DFT results

Crystal & Symmetry & System & Functional & Calculated band gap [eV] & expt. \\
\hline
In₃Pd₃Pt₃Sc₂Zr & Imm2 & -1% biaxial strain in the (100) plane & HSE06 & 0.0 & - \\
Pb₃Sn₃Si₂ & P3m1 & +0.5% biaxial strain in the (0001) plane & WC & 0.0 & - \\
LuY₃B₄ & Cm & +1.6% biaxial strain in the (001) plane & HSE06 & 0.0 & - \\
MoN & P6₃/mmc & -2.4% biaxial strain in the (11-20) plane & PBEsol & 0.0 & unstrained MoN (phase not stated): band gap 0 eV (a metal, no gap) \\
ZnMg₃Cd₂Te₆ & P1 & - & HSE06 & 2.4 & - \\
WO₃ & P2₁/c & - & MS0 & 1.7 & WO3 (phase not stated): band gap 2.8 eV (orthorhombic) \\
GaKRbF₅ & Pmmm & - & r²SCAN & 6.7 & - \\
Al₆P₅As & C222 & - & BEEF-vdW & 1.7 & - \\